HfVN2 (space group P-6m2) by DFT-PBEsol -> E_form -1.45 eV per atom
MoZr5N6 (space group P-6m2, No. 187) by DFT-r2SCAN -> E_form -1.62 eV per atom